* Al(CH3CH(CH2)CH3)2(iPr-amd) adsorbed on Al-terminated θ-CuAl2(001), iPr-amd: N,N'-diisopropylacetamidinate: r2SCAN+rVV10//rev-vdW-DF2 (remark: the same calculation in rev-vdW-DF2 missed its lab check on binding energies) G_ads (harmonic), 10 Pa, 200 °C 0.38 eV, G_ads (harmonic), 10 Pa, 300 °C 0.69 eV, G_ads (harmonic), 10 Pa, 400 °C 0.99 eV
* BBr3 on the (110) surface of molybdenum: rev-vdW-DF2 (remark: this method missed its lab check on binding energies; some starts fell apart, so it may be short-lived) G_ads (harmonic), 10 Pa, 200 °C 0.42 eV, G_ads (harmonic), 10 Pa, 300 °C 0.67 eV, G_ads (harmonic), 10 Pa, 400 °C 0.92 eV
* SiH3OC(CH3)(CHC(CH3)(O)) adsorbed on Ni/Si-terminated NiSi(111): r2SCAN+rVV10//rev-vdW-DF2 (remark: the same calculation in rev-vdW-DF2 missed its lab check on binding energies; a lower, chelated state may have been missed) G_ads (harmonic), 10 Pa, 200 °C -0.89 eV, G_ads (harmonic), 10 Pa, 300 °C -0.59 eV, G_ads (harmonic), 10 Pa, 400 °C -0.28 eV
* surface-bound CH3C(CH2)CH3 on silicon-terminated tetragonal MoSi2(112): r2SCAN+rVV10//rev-vdW-DF2 (remark: the same calculation in rev-vdW-DF2 missed its lab check on binding energies) G_ads (harmonic), 10 Pa, 200 °C 0.03 eV, G_ads (harmonic), 10 Pa, 300 °C 0.31 eV, G_ads (harmonic), 10 Pa, 400 °C 0.59 eV
* C2H6 adsorbed on Ru(10-15): optB88-vdW//rev-vdW-DF2 (remark: the same calculation in rev-vdW-DF2 missed its lab check on binding energies) G_ads (harmonic), 10 Pa, 200 °C 0.52 eV, G_ads (harmonic), 10 Pa, 300 °C 0.72 eV, G_ads (harmonic), 10 Pa, 400 °C 0.93 eV
* CH3Br surface species on a NbSi2(10-12) slab with silicon termination: optB88-vdW//rev-vdW-DF2 (remark: the same calculation in rev-vdW-DF2 missed its lab check on binding energies) G_ads (harmonic), 10 Pa, 200 °C 0.59 eV, G_ads (harmonic), 10 Pa, 300 °C 0.81 eV, G_ads (harmonic), 10 Pa, 400 °C 1.02 eV
* Co(CO)4 on the (0001) surface of cobalt: r2SCAN+rVV10//rev-vdW-DF2 (remark: the same calculation in rev-vdW-DF2 missed its lab check on binding energies; a ligand is bound by another atom than usual; its magnetic state may differ from rev-vdW-DF2's) G_ads (harmonic), 10 Pa, 200 °C -1.97 eV, G_ads (harmonic), 10 Pa, 300 °C -1.64 eV, G_ads (harmonic), 10 Pa, 400 °C -1.32 eV
* (CH3)3CNH2 surface species on a Mo3Si(110) slab with silicon termination: rev-vdW-DF2 (remark: this method missed its lab check on binding energies) G_ads (harmonic), 10 Pa, 200 °C 0.13 eV, G_ads (harmonic), 10 Pa, 300 °C 0.40 eV, G_ads (harmonic), 10 Pa, 400 °C 0.67 eV
* IrF5 on the (211) surface of iridium: r2SCAN+rVV10//rev-vdW-DF2 (remark: the same calculation in rev-vdW-DF2 missed its lab check on binding energies) G_ads (harmonic), 10 Pa, 200 °C -3.71 eV, G_ads (harmonic), 10 Pa, 300 °C -3.41 eV, G_ads (harmonic), 10 Pa, 400 °C -3.11 eV
* Co/Si-terminated CoSi2(110) with adsorbed SiH2Cl2: optB88-vdW//rev-vdW-DF2 (remark: the same calculation in rev-vdW-DF2 missed its lab check on binding energies; some starts fell apart, so it may be short-lived) G_ads (harmonic), 10 Pa, 200 °C 0.69 eV, G_ads (harmonic), 10 Pa, 300 °C 0.92 eV, G_ads (harmonic), 10 Pa, 400 °C 1.15 eV
* CH2CCH2 on β-Mo2N(001) with both Mo and N atoms in the terminating layer: RPBE//rev-vdW-DF2 (remark: the same calculation in rev-vdW-DF2 missed its lab check on binding energies) G_ads (harmonic), 10 Pa, 200 °C -0.46 eV, G_ads (harmonic), 10 Pa, 300 °C -0.18 eV, G_ads (harmonic), 10 Pa, 400 °C 0.10 eV
* CH3I on the (110) surface of tungsten: optB88-vdW//rev-vdW-DF2 (remark: the same calculation in rev-vdW-DF2 missed its lab check on binding energies) G_ads (harmonic), 10 Pa, 200 °C -0.07 eV, G_ads (harmonic), 10 Pa, 300 °C 0.16 eV, G_ads (harmonic), 10 Pa, 400 °C 0.38 eV
* AlCl3 surface species on a RuAl(100) slab with aluminum termination: r2SCAN+rVV10//rev-vdW-DF2 (remark: the same calculation in rev-vdW-DF2 missed its lab check on binding energies) G_ads (harmonic), 10 Pa, 200 °C -1.35 eV, G_ads (harmonic), 10 Pa, 300 °C -1.09 eV, G_ads (harmonic), 10 Pa, 400 °C -0.83 eV
* Al bearing 3 N(CH3)2 ligands, adsorbed on the mixed Al–Co-terminated (110) facet of CoAl: rev-vdW-DF2 (remark: this method missed its lab check on binding energies) G_ads (harmonic), 10 Pa, 200 °C -1.07 eV, G_ads (harmonic), 10 Pa, 300 °C -0.77 eV, G_ads (harmonic), 10 Pa, 400 °C -0.47 eV
* Al/Ni-terminated NiAl(110) with adsorbed CH3CH(CH3)NC(CH3)NC(CH3)CH3: r2SCAN+rVV10//rev-vdW-DF2 (remark: the same calculation in rev-vdW-DF2 missed its lab check on binding energies) G_ads (harmonic), 10 Pa, 200 °C -0.30 eV, G_ads (harmonic), 10 Pa, 300 °C 0.04 eV, G_ads (harmonic), 10 Pa, 400 °C 0.38 eV
* Al(N(CH3)2)2Cp/IrAl(110) (Al/Ir termination): r2SCAN+rVV10//rev-vdW-DF2 (remark: the same calculation in rev-vdW-DF2 missed its lab check on binding energies) G_ads (harmonic), 10 Pa, 200 °C -2.51 eV, G_ads (harmonic), 10 Pa, 300 °C -2.15 eV, G_ads (harmonic), 10 Pa, 400 °C -1.80 eV
* surface-bound WO2Cl2 on silicon-terminated tetragonal WSi2(112): rev-vdW-DF2 (remark: this method missed its lab check on binding energies) G_ads (harmonic), 10 Pa, 200 °C -1.51 eV, G_ads (harmonic), 10 Pa, 300 °C -1.22 eV, G_ads (harmonic), 10 Pa, 400 °C -0.94 eV
* PF3 on the (111) surface of platinum: rev-vdW-DF2 (remark: this method missed its lab check on binding energies) G_ads (harmonic), 10 Pa, 200 °C -0.45 eV, G_ads (harmonic), 10 Pa, 300 °C -0.20 eV, G_ads (harmonic), 10 Pa, 400 °C 0.05 eV
* HCl adsorbed on Al/Rh-terminated RhAl(110): r2SCAN+rVV10//rev-vdW-DF2 (remark: the same calculation in rev-vdW-DF2 missed its lab check on binding energies; some starts fell apart, so it may be short-lived) G_ads (harmonic), 10 Pa, 200 °C 0.67 eV, G_ads (harmonic), 10 Pa, 300 °C 0.85 eV, G_ads (harmonic), 10 Pa, 400 °C 1.04 eV
* Al(CH3CH(CH2)CH3)2Cl surface species on the Al-terminated (110) facet of Al3Ti: optB88-vdW//rev-vdW-DF2 (remark: the same calculation in rev-vdW-DF2 missed its lab check on binding energies; some starts fell apart, so it may be short-lived) G_ads (harmonic), 10 Pa, 200 °C -0.03 eV, G_ads (harmonic), 10 Pa, 300 °C 0.27 eV, G_ads (harmonic), 10 Pa, 400 °C 0.56 eV
* Co/Si-terminated CoSi(100) with adsorbed SiF2: r2SCAN+rVV10//rev-vdW-DF2 (remark: the same calculation in rev-vdW-DF2 missed its lab check on binding energies; the slab's lower magnetic state isn't used) G_ads (harmonic), 10 Pa, 200 °C -1.30 eV, G_ads (harmonic), 10 Pa, 300 °C -1.06 eV, G_ads (harmonic), 10 Pa, 400 °C -0.82 eV
* SiCl3I/RuSi(110) (CsCl-type, Ru/Si-terminated): optB88-vdW//rev-vdW-DF2 (remark: the same calculation in rev-vdW-DF2 missed its lab check on binding energies) G_ads (harmonic), 10 Pa, 200 °C 0.50 eV, G_ads (harmonic), 10 Pa, 300 °C 0.75 eV, G_ads (harmonic), 10 Pa, 400 °C 1.00 eV
* CH3OH adsorption on Ni-terminated δ-Ni2Si(100), axes ordered b < a < c: r2SCAN+rVV10//rev-vdW-DF2 (remark: the same calculation in rev-vdW-DF2 missed its lab check on binding energies) G_ads (harmonic), 10 Pa, 200 °C 0.19 eV, G_ads (harmonic), 10 Pa, 300 °C 0.42 eV, G_ads (harmonic), 10 Pa, 400 °C 0.65 eV
* C2H6 surface species on a Mo5Si3(110) slab with silicon termination: r2SCAN+rVV10//rev-vdW-DF2 (remark: the same calculation in rev-vdW-DF2 missed its lab check on binding energies) G_ads (harmonic), 10 Pa, 200 °C 0.67 eV, G_ads (harmonic), 10 Pa, 300 °C 0.85 eV, G_ads (harmonic), 10 Pa, 400 °C 1.03 eV